First-principles data

(10-13)-oriented dhcp lanthanum surface (space group P6_3/mmc, hexagonal) / r2SCAN meta-GGA (remark: perhaps lowered by a distortion) / surface energy 0.79 J/m2
Al2Ti4N3 (space group P-3m1), (01-12) surface / r2SCAN meta-GGA / surface energy 1.58 J/m2
(111)-oriented Hf3Re3N surface (space group Fd-3m, cubic) / r2SCAN meta-GGA / surface energy 2.65 J/m2
(21-31)-oriented phenacite-type lithium molybdate surface / r2SCAN meta-GGA / surface energy 0.42 J/m2
Zn3BeTe4 (space group I-42m), (102) surface / r²SCAN+rVV10 / surface energy 0.47 J/m2
(10-14)-oriented ScInTe2 surface (space group R-3m, rhombohedral) / r²SCAN+rVV10 / surface energy 0.41 J/m2
(110)-oriented D022 vanadium trialuminide surface (space group I4/mmm, tetragonal) / r²SCAN+rVV10 / surface energy 2.17 J/m2
ε-Ti2N (space group P42/mnm), (111) surface / r2SCAN meta-GGA / surface energy 2.49 J/m2